Calculated properties

compound	symmetry	system	theory	remark	result
a-InGaZnO4 terminated by OH at an areal density of 6.9 nm⁻²	-	band of the rock of CH3 bonded to Si (the highest in wavenumber of 3 such; 3 modes per cell) at the reacting site after the step O-H* + SiMe3(NMe2) → O-SiMe3* + HNMe2, simulation cell of 1.2 nm²	DFT-PBEsol	not checked against measurements; one small patch, and a learned potential made the glass; the product may have lower forms	absolute IR intensity A per cell (E-field perpendicular to the surface) 44 km/mol
amorphous In-Ga-Zn oxide (In:Ga:Zn = 3:2:1)	-	O atom (bonded to 3 In and 1 Ga; 2.70 Å from the defect) at an O vacancy with one H 3.5 Å away (charge -1; as H on metal; the missing O was bonded to 1 Ga and 3 Zn; the metals nearest to the vacant site are Zn at 1.5 Å, Ga at 1.7 Å, Zn at 2.0 Å, In at 3.3 Å and Ga at 3.5 Å)	DFT-r2SCAN	not checked against measurements; a learned potential made the glass; metals trap two of the electrons, and in HSE06 such forms are almost never as stable as charge +1; without the cell's charged background, about 0.2 eV higher per unit of positive charge; with the core hole its sign may differ	initial-state chemical shift of the O 1s binding energy from its mean in the defect-free film 0.02 eV; initial-state ΔBE(O 1s) vs. the same atom without the defect -0.27 eV
gaseous Ga(NEtMe)2	-	name: bis(ethylmethylamido)gallium	binary-encounter-Bethe (BEB) theory on G0W0 levels//ωB97X-D3(BJ)	this method missed its lab check	maximum of the total ionization cross section σ_ion(E) for electron collisions 26.8 Å²
amorphous ternary oxide containing gallium and zinc in a mole ratio of 1 to 2	-	Zn atom (bonded to 5 O; 3.71 Å from the defect) at an O vacancy with one H 3.8 Å away (charge -1; as H on metal; the missing O was bonded to 2 Ga and 1 Zn; the metals nearest to the vacant site are Zn at 1.7 Å, Ga at 1.8 Å, Zn at 2.1 Å, Zn at 2.4 Å and Zn at 2.8 Å)	HSE06 on r²SCAN geometries	such values missed their lab check; a learned potential made the glass; metals trap two of the electrons, and in HSE06 such forms are almost never as stable as charge +1	⁶⁷Zn quadrupole coupling constant (C_Q) -20.4 MHz
hydroxylated monoclinic-phase HfO2(001) at 7.6 bridging OH per nm²	-	reaction O-AlMe(OiPr)* + H2O → O-Al(OH)(OiPr)* + CH4 (co-reactant's ligand exchange; following O-H* + AlMe2(OiPr) → O-AlMe(OiPr)* + CH4; the grafted Al is bonded to two O and one OH of the surface), simulation cell of area 1.06 nm²	transition-state theory on RPBE//r²SCAN+rVV10	r2SCAN+rVV10 missed its lab check on barriers; the barrier may be largely the molecule's release from another site	log10 of the number of barrier crossings per second per free site from the gas at 1 Torr and 200 °C -5.9; log10 of the number of barrier crossings per second per free site from the gas at 1 Torr and 300 °C -4.4; log10 of the number of barrier crossings per second per free site from the gas at 1 Torr and 400 °C -3.4; log10 of the first-order rate constant in s⁻¹ for barrier crossing from the adsorbed state at 100 °C -0.4; log10 of the first-order rate constant in s⁻¹ for barrier crossing from the adsorbed state at 200 °C 2.6; log10 of the first-order rate constant in s⁻¹ for barrier crossing from the adsorbed state at 300 °C 4.5
nickel disilicide	#225	vacancy-mediated Hf diffusion, Ni-site substitutional–vacancy pair, vacancy also on the Ni site	DFT-r2SCAN	not checked against measurements; activation energies built on it missed their lab check	migration barrier in all three dimensions 3.41 eV; peak energy of the highest impurity–vacancy exchange step, measured from the most strongly bound impurity–vacancy pair 3.41 eV
Mo2C	Pbcn	F trapped at a vacancy of C, F next to 4 Mo and 2 C, including the vacancy's formation, F taken from F2 gas, removed C referred to the pure element	PBEsol on rescaled r²SCAN geometries	not checked against measurements	solution energy without ZPE correction 1.13 eV; solution energy including r2SCAN zero-point energy 1.19 eV
bare β-Si3N4(0001)	-	C atom (in CF2; bonded to 2 F, and to N of the surface) of reacted CF4 (split into CF2 (on N) and 2 × F (on Si)), coverage 0.67 per nm²	r²SCAN ΔSCF on r²SCAN+rVV10 geometries	not checked against measurements; the surface is metastable, as it has a lower form; other products may be lower; less sure, as electrons probably drifted into a level that the hole pulls down	ΔBE(C 1s) vs. gas-phase CF4 (reference C bonded to 4 F) -5.36 eV; screening term in ΔE_B(C 1s) relative to C bound to 4 F in CF4(g) -2.48 eV
second transition state in the aqueous cleavage of the Si-B bond of SiF3-BH3⁻ (a cluster model of boron-doped silicon) by HF2⁻	-	3 further explicit waters, etchant at 1 mol/L, associative path; at this point: H transfer	ωB97M-V/SMD//B3LYP-D4	continuum solvation is poor at so high a charge	Wiberg bond order between the central Si and the leaving B 0.73; IAO charge on the central Si atom 1.80 e; intrinsic atomic orbital (IAO) charge of the departing boron -0.75 e
rhodium monosilicide	#62	Re interstitial	optB86b-vdW on r²SCAN geometries	not checked against measurements; it pushes an atom of Rh off its site	dissolution energy of Re, referenced to bulk Re 3.86 eV
a-In-Ga-O (In:Ga = 1:5) containing an H_i defect	-	180-atom model no. 3	HISS + transition-state theory with r²SCAN prefactors	a learned potential made the glass; the activation energy is too high, to judge by measurements	base-10 logarithm of the defect diffusivity in cm²/s at 100 °C in the +1 charge state -22.6; base-10 logarithm of the defect diffusivity in cm²/s at 200 °C in the +1 charge state -18.1; base-10 logarithm of the defect diffusivity in cm²/s at 300 °C in the +1 charge state -15.2; base-10 logarithm of the defect diffusivity in cm²/s at 400 °C in the +1 charge state -13.1
the second transition state in the aqueous cleavage of the Si-O bond of SiH(CH3)2-OSiH3 (a cluster model of a silylated oxide or low-k film) by acid hydrolysis with H3O⁺	-	3 further explicit waters, etchant at 1 mol/L, associative path; at this point: Si-O breaks	ωB97M-V/SMD//B3LYP-D4	-	Wiberg bond order between the central Si and the leaving O 0.19; IAO charge on the central Si atom 1.36 e; intrinsic atomic orbital (IAO) charge of the departing oxygen -0.87 e
interstitial H near the interface of HfO2 on GaN(0001)	-	0.1 Å into the GaN from interface 2, the N face, (000-1), of GaN against HfO2, bonded to 1 N at charge +1, bonded to 3 Hf at charge -1, Fermi level at the VBM of GaN, against H2 molecules	HISS	one site in one model; the H stays a proton, with its electrons on the stack's own atoms; not checked against measurements	E^f (q = 0) 1.12 eV
perovskite-type SrTiO3 in which barium replaces 4 of the strontium atoms in 8 formula units	-	one quasi-random cell, (110) film clamped to the lattice of SrRuO3, space group Ama2, pseudocubic axes a ≤ b	PBEsol on r²SCAN+rVV10 geometries	this method missed its lab check; functionals give different space groups; for one orientation of the dopants	ε_∞ along a 6.10; ε_∞ along b 6.10; high-frequency dielectric constant along c 6.38
coherent epitaxial film of Al0.25Ga0.75N on the (0001) surface of GaN	-	N atom (bonded to 4 Ga at 1.95 to 2.08 Å; 3.0 Å from the defect's centre; 6.2 Å into the GaN from the interface at the N face (000-1) of GaN) at an N vacancy (charge -1; 6.2 Å into the GaN from the interface at the N face (000-1) of GaN) in a stack	PBEsol ΔSCF on HSE06 geometries	atoms' shifts narrowly missed their lab check; one small model of the interface; the alloy is an ordered stand-in	ΔBE(N 1s) vs. the interior average of defect-free GaN -0.38 eV; N 1s initial-state shift with respect to the average binding energy in the interior of the GaN without the defect -0.20 eV; total N 1s BE shift minus its initial-state part (ref. mean line inside defect-free GaN) -0.18 eV
Y-doped zinc-blende ZnO (4.17% of cation sites) with 2.08% compensating cation vacancies	-	0 GPa, Zn45Y2O48 quasirandom supercell, single configuration	DFT-r2SCAN	not checked against measurements	energy difference from the wurtzite phase, E − E_wurtzite 22.3 meV per formula unit
one molybdenum atom incorporated on the titanium sublattice of TiSi at 0.4 Å below the Si/Ti-terminated (210) face	-	axes b < c < a	BEEF-vdW on rescaled rev-vdW-DF2 geometries	the same calculation in rev-vdW-DF2 missed its lab check on pure metals	reaction energy ΔE for host + Mo(s) → Mo-substituted host + Ti(s) 0.68 eV; segregation energy ΔE_seg referenced to a like site 5.1 Å beneath the surface (negative values favour this site) -0.17 eV
amorphous 2:1:3 indium-gallium-zinc oxide	-	In atom (neighbours O at 2.10, 2.10, 2.11, 2.14 and 2.28 Å; nearest metal In at 3.11 Å; 2.84 Å from the defect) at an O vacancy (charge +2; the missing O was bonded to 2 In and 1 Zn; nearest metals Zn at 2.3 Å, In at 2.3 Å, In at 2.8 Å, In at 3.1 Å and In at 3.2 Å)	HSE06 on r²SCAN geometries	such values missed their lab check, which had only other elements; a learned potential made the glass	¹¹⁵In nuclear quadrupole coupling constant (C_Q) 343 MHz; quadrupole asymmetry parameter η 0.31
rearranged form of amorphous SiO2 with OH, then modified (added HF: 5.5 per nm²)	-	recoil ejection of SiF3 from the surface, kick along the outward normal to the group SiF3 as a whole, which has 2 Si-O bonds to the surface and whose Si lies 1.77 Å below the highest atom, 1.45 nm² cell at 0 K	RPBE on r²SCAN geometries	not checked against measurements; a learned potential made the glass	rigid separation energy of neutral SiF3 from the surface (no atoms relaxed) 8.03 eV
CHCN* → CH* + CN* on the Ni/Si-terminated NiSi(010) surface (b < a < c)	-	-	RPBE//rev-vdW-DF2	-	forward activation barrier from the adsorbed reactant 1.08 eV
amorphous ternary oxide containing indium and zinc in a mole ratio of 2 to 1	-	O atom (bonded to 4 In at 2.08 to 2.19 Å), sample 8, generated by quenching, no defect introduced	DFT-r2SCAN	such values missed their lab check; a learned potential made the glass	¹⁷O quadrupole coupling constant (C_Q) -2.35 MHz; quadrupole asymmetry parameter η 0.47
aqueous cleavage of the Ge-O bond in Ge(GeH3)3-OGeH3 (cluster model of germanium's native oxide) by H3PO4	-	3 extra explicit H2O, [etchant] = 1 M, associative pathway	r²SCAN-D4/SMD//B3LYP-D4	this method missed its lab check	ΔG‡(25 °C, largest rise from reactants or any earlier minimum) 63.6 kJ mol⁻¹; base-10 logarithm of the per-bond Eyring rate in s⁻¹ at 25 °C and an etchant concentration of 1 mol L⁻¹ 1.6
BAs (F-43m) with Mg on 6.25% of the B sites (2.3×10²¹ cm⁻³)	-	periodic array of neutral dopants, at the undoped r2SCAN lattice, no spin-orbit coupling	DFT-r2SCAN	not checked against measurements	number of valence-band holes per acceptor 1
amorphous ternary oxide containing gallium and zinc in a mole ratio of 2 to 1	-	Ga atom (bonded to 4 O; 2.73 Å from the defect) at an O vacancy (charge +2; the missing O was bonded to 3 Ga; nearest metals Ga at 2.7 Å, Ga at 2.7 Å, Ga at 3.3 Å, Zn at 3.3 Å and Ga at 3.3 Å)	DFT-r2SCAN	not checked against measurements; a learned potential made the glass; without the cell's charged background, about 0.2 eV higher per unit of positive charge; with the core hole its sign may differ	initial-state chemical shift of the Ga 1s binding energy from its mean in the defect-free film 0.25 eV; initial-state ΔBE(Ga 1s) vs. the same atom without the defect 0.12 eV